DFT results

a wurtzite Al$_{0.67}$Sc$_{0.33}$N(0001) film sandwiched between Ti-terminated TiN(111) electrodes under short-circuit conditions (8 cation planes thick, ordered alloy with zigzag chains of the rarer cation, rock-salt TiN strained to fit the film, abrupt single-domain model, polarized from bottom to top, with one added N atom in the layer of cation plane 3 from the bottom, one per 55 Å², neutral cell) was studied in r²SCAN+rVV10 (remark: not checked against measurements; the electrode is strained by up to 5.6%), where its distance from the added N to the nearest Sc (after relaxation) equals 2.08 Å, its distance from the added N to the nearest N (after relaxation) equals 1.48 Å and its distance from the added N to the nearest Al (after relaxation) equals 1.84 Å.